Simulation summary

otherwise unpassivated Si(001)-(2×1), reaction Ga(CH3)2* → GaCH3* + CH3* (decomposition of an adsorbed fragment; the group's CH3 moves to a surface Si atom that is three or more bonds from its site, and its Ga atom bonds to a surface Si atom that is two bonds from its site) at the two atoms of one dimer (Si-Ga(CH3)2 and Si-CH3), lateral cell area of 2.36 nm²
functional: transition-state theory on HSE06-D3(BJ)//r2SCAN+rVV10
remark: r2SCAN+rVV10 missed its lab check on barriers; a state with two lone dangling bonds may have a lower, spin-polarized form
log10 of the rate constant of crossing the barrier in s⁻¹ (400 °C): 9.7
log10 of the rate constant of crossing the barrier in s⁻¹ (600 °C): 10.2
log10 of the rate constant of crossing the barrier in s⁻¹ (800 °C): 10.5
log10 of the rate constant of crossing the barrier in s⁻¹ (1000 °C): 10.7